{"formula": "F3In2", "sg": "C2/m", "xc": "DFT-r2SCAN", "volume [Å³/atom]": 18.0}
{"formula": "ordered NaMo0.5W0.5In2F6", "sg": "I4/mmm", "xc": "PET-OMat-S (machine-learned potential)", "volume [Å³/atom]": 17.2}
{"formula": "ordered ZrSe0.75Te1.25", "sg": "Pm", "xc": "rVV10", "volume [Å³/atom]": 29.5}
{"formula": "Ga2MgZn6", "sg": "Immm", "xc": "r2SCAN+D3(BJ)", "volume [Å³/atom]": 15.7}
{"formula": "Co2CuHf4Rh", "sg": "P4/mmm", "xc": "DFT-PBEsol", "volume [Å³/atom]": 15.8}
{"formula": "praseodymium oxysulfide", "sg": "P-3m1", "xc": "PET-OMat-S (machine-learned potential)", "volume [Å³/atom]": 19.3}
{"formula": "HfIrMoZr", "sg": "F-43m", "xc": "DFT-PBEsol", "volume [Å³/atom]": 17.3}
{"formula": "NbW2Ta", "sg": "Immm", "xc": "HISS", "volume [Å³/atom]": 16.6}
{"formula": "ordered Cd0.6Zn0.2Hg0.2Se0.2Te0.8", "sg": "Pm", "xc": "Stillinger-Weber (force field)", "volume [Å³/atom]": 31.4}
{"formula": "Bi2F12Zn", "sg": "P-1", "xc": "SevenNet-0+D3(BJ) (machine-learned potential)", "volume [Å³/atom]": 14.7}
{"formula": "Cs2H6IrK", "sg": "Fm-3m", "xc": "DFT-PBEsol", "volume [Å³/atom]": 16.6}
{"formula": "CsLiPbSe2", "sg": "C2/m", "xc": "PET-OMAD-S+D3(BJ) (machine-learned potential)", "volume [Å³/atom]": 31.0}